DFT results

compound  symmetry  theory  result
Ta5Ga3  I4/mcm  r2SCAN  smallest gallium–gallium separation d_min 2.55 Å; smallest tantalum–tantalum separation d_min 2.55 Å; closest Ta–Ga contact distance 2.71 Å
Au3Sn3Sb  P2_1/m  r2SCAN  closest Au–Sn contact distance 2.71 Å; closest Au–Sb contact distance 2.81 Å
Ac2UNpN6  Fm-3m  r2SCAN  closest Np–N contact distance 2.14 Å; closest U–N contact distance 2.15 Å; closest Ac–N contact distance 3.03 Å
CaLa3Cu4  P4/mmm  r2SCAN  closest La–Cu contact distance 3.12 Å; closest Ca–Cu contact distance 3.15 Å
Mg2Zn  Pnma  r2SCAN  closest Mg–Zn contact distance 2.77 Å
Li2YBiTe4  P2/m  r2SCAN+rVV10  closest Li–Te contact distance 3.01 Å; closest Y–Te contact distance 3.08 Å; closest Bi–Te contact distance 3.12 Å
KPbNpCl6  P-31c  r2SCAN+rVV10  closest Np–Cl contact distance 2.75 Å; closest Pb–Cl contact distance 2.89 Å; closest K–Cl contact distance 3.10 Å
Ba2Sr6Cu3Co5O24  P2  r2SCAN+U  closest Co–O contact distance 1.79 Å; closest Cu–O contact distance 1.93 Å; closest Sr–O contact distance 2.64 Å; closest Ba–O contact distance 2.71 Å